Calculations on MoCoNi2Si5 (100) in Imm2, No. 44 (5.7 Å film) with r2SCAN meta-GGA yield a near-Fermi-level density of states (DOS, window half-width ≈ 0.2 eV) of 0.371 states/eV per atom. With r2SCAN meta-GGA, we obtain for Rh5Pt3 (110) in P4/mmm, No. 123 (9.6 Å film) (remark: doubtful) a near-Fermi-level density of states (DOS, window half-width ≈ 0.2 eV) of 1.692 states/eV per atom. Calculations on a two-dimensional structure of silver(II) hexafluoroantimonate in P-1, No. 2 (1 layer) with r2SCAN+D3(BJ) yield a near-Fermi-level density of states (DOS, window half-width ≈ 0.2 eV) of 0.339 states/eV per atom. Calculations on a two-dimensional structure of VSiTe in P4/nmm, No. 129 (3 layers) with r2SCAN meta-GGA yield a near-Fermi-level density of states (DOS, window half-width ≈ 0.2 eV) of 0.564 states/eV per atom. With HSE06 hybrid DFT, we obtain for V4ZnAlC2 (11-20) in P-6m2, No. 187 (7.2 Å film) a near-Fermi-level density of states (DOS, window half-width ≈ 0.2 eV) of 0.453 states/eV per atom. With r2SCAN+rVV10, we obtain for YMnFeGe2 (100) in I-4m2, No. 119 (5.8 Å film) a near-Fermi-level density of states (DOS, window half-width ≈ 0.2 eV) of 0.457 states/eV per atom, a spin polarisation near the Fermi level of 17.03 % and a largest atomic spin magnetic moment of 3.750 Bohr magnetons. With r2SCAN meta-GGA, we obtain for MgScCu2Ga2 (11-20) in P-3m1, No. 164 (10.6 Å film) a near-Fermi-level density of states (DOS, window half-width ≈ 0.2 eV) of 0.470 states/eV per atom. Calculations on Zr4CuAs (101) in P4/mcc, No. 124 (6.2 Å film) with HSE06 hybrid DFT yield a near-Fermi-level density of states (DOS, window half-width ≈ 0.2 eV) of 0.809 states/eV per atom. With WC, we obtain for In2BiTe (001) in Cmcm, No. 63 (6.1 Å film) (remark: doubtful) a near-Fermi-level density of states (DOS, window half-width ≈ 0.2 eV) of 0.414 states/eV per atom. With WC, we obtain for a (100) film of Ni2InSn2 (about 9 Å thick ({100} on the underlying tetragonal axes)) a near-Fermi-level density of states (DOS, window half-width ≈ 0.2 eV) of 0.452 states/eV per atom. Calculations on Y2PtTe in R3m with HSE06 hybrid DFT yield a near-Fermi-level density of states (DOS, window half-width ≈ 0.2 eV) of 0.251 states/eV per atom and a Fermi velocity averaged over the Fermi surface of 4.261 10⁵ m/s. Calculations on a (110) film of TiAuZn2 (about 9 Å thick, with Ag for the outermost Zn) with vdW-DF2 yield a near-Fermi-level density of states (DOS, window half-width ≈ 0.2 eV) of 0.636 states/eV per atom, a spin polarisation near the Fermi level of 12.64 % and a largest atomic spin magnetic moment of 0.597 Bohr magnetons.